| crystal | symmetry | theory | density [g/cm³] | cohesive energy [eV/atom] |
|---|---|---|---|---|
| I6Li3Sc | P31m, #157 | r2SCAN meta-GGA | 3.82 | 2.97 |